DFT results

compound & space group & theory & remark & highest phonon wavenumber at q = 0 (without LO–TO splitting) [cm-1] \\
\hline
AgZn2AlSe4 & I-42m & PBEsol & without LO-TO splitting & 355 \\
ZnSnAsSb & Cc & PBEsol & without LO-TO splitting & 236 \\
Ni3GeSi & P-6m2 & PBEsol & without LO-TO splitting & 446 \\
Li2ReBr6 & P-31m & rVV10 & not the ground state; without LO-TO splitting & 262 \\
Lu2Au2Sn & P4_2/mnm & SevenNet-0 (machine-learned potential) & without LO-TO splitting & 132 \\
PbCdOCl2 & P2_1/c & SevenNet-0 (machine-learned potential) & without LO-TO splitting & 465 \\
Ta4Ir5Zn & P4/mmm & PET-OMat-S (machine-learned potential) & without LO-TO splitting & 203 \\
Ag2CdGeSe3Te & Cm & PET-OMAD-S (machine-learned potential) & without LO-TO splitting & 253 \\
NiCuS4 & C2/c & rVV10 & without LO-TO splitting & 452 \\
BaCu4P2 & R-3m & PBEsol & without LO-TO splitting & 299 \\
Pd2AuTe6 & P-31m & PET-OMAD-S (machine-learned potential) & without LO-TO splitting & 176 \\
Au4Ag & C2/m & EAM (force field) & doubtful; without LO-TO splitting & 141 \\